Simulation summary

ordered Hf0.5Zr0.5O2 [P21], interstitial K, alloy with ordered site occupancies by DFT (r2SCAN) => d_NN(K–O) at q = 0 2.28 Å